Computed values

According to r²SCAN+U, FLiNi₂O₂ (space group P4/nmm) has a largest atom-resolved magnetic moment of 1.67 μ_B, a saturation magnetization of 0.00 T and an energy gain of the FM state over the most stable alternative spin configuration of -96 meV per magnetic atom.

According to DFT-HSE06, xenotime-type AsO₄Sc has a volume per atom of 11.5 Å³/atom.

At the r²SCAN+rVV10 level, Li2PdI6 (space group P-31m) shows an enthalpy of formation of -0.68 eV/atom.

At the DFT-PBE level, ZrVMo (space group Imma) shows a volume per atom of 17.4 Å³/atom.

According to r²SCAN+U, FeNbV2O8 (space group Cmmm) has a volume per atom of 10.5 Å³/atom.

According to DFT-r2SCAN, CrNi₂O₅ (space group I4₁/amd) has an enthalpy of formation of -1.49 eV/atom.

At the r²SCAN+U+rVV10 level, ScMoI2Br4 (space group Pmma) shows an enthalpy of formation of -1.24 eV/atom.

According to DFT-HSE06, H₄Mg₂Ru (space group Cmcm) has a calculated min. direct gap of 2.96 eV.